## Mg2Zn2STe3 (Pm), As substituting for S, 1 in 4
PBEsol+D3 results
theoretical max. energy gap near EF: 1.486 eV
theoretical energy gap between occupied and unoccupied states: 0.000 eV

## hexagonal TlBr (P63/mmc), Zn(Tl) defect, site fraction 1/18
HSE06+SOC results
theoretical max. energy gap near EF: 1.415 eV
theoretical energy gap between occupied and unoccupied states: 0.903 eV
total spin magnetic moment of the cell: 0.990 μB
largest on-site spin moment: 0.183 μB
maximum absolute local orbital moment: 0.005 μB
measured: undoped TlBr (CsCl type, Pm-3m): band gap 2.68 eV (indirect)

## tetragonal Hf3ZrO8 (I-42m), Bi(Zr) defect, site fraction 1/5
PBEsol results
theoretical max. energy gap near EF: 3.051 eV
theoretical energy gap between occupied and unoccupied states: 0.075 eV

## trigonal MgCdS2 (P3m1), Mg(Cd)^× defect (site 1 of 2), periodic cell with 32 atoms
r²SCAN+D4 results
theoretical max. energy gap near EF: 2.480 eV
theoretical energy gap between occupied and unoccupied states: 2.480 eV